First-principles data

Crystal, Case, Method, Remark, Result
(010)-oriented monoclinic HfO2 between two (001)-oriented TiN electrodes with O added at an areal density of 3.7 nm⁻², N atom (bonded to 4 Ti at 1.98 to 2.19 Å and 1 La at 2.50 Å; bonded to the added La; in the electrode's outer plane) at La on Ti's site (0.5 Å outside the electrode's outer plane) in a stack, LAK ΔSCF on r2SCAN geometries, atoms' shifts narrowly missed their lab check; one small model of the interface, BE(N 1s) from the Fermi level after calibration against a single measured line 396.03 eV; N 1s XPS chemical shift from the mean line of the electrode interior in the defect-free stack -1.06 eV
bare TiN (100) substrate, "N atom (bonded to 2 C and Si, and to Ti of the surface) of intact adsorbed SiMe3(NMe2), surface coverage 0.86 nm⁻²", r2SCAN ΔSCF on r2SCAN+rVV10 geometries, "its lab check passed, but had no case like this; the hole is probably overscreened in this small cell", N 1s core-electron binding energy (CEBE) from EF on a scale anchored to one measured line 400.62 eV; N 1s BE shift from the substrate signal 3.40 eV; final-state contribution to the N 1s core-level shift relative to the substrate peak 1.74 eV